Simulation summary

We ran GGA-PBEsol on ScGa2YN4 [Pmm2] and found that its Debye temperature from elastic wave velocities is 405.4 K.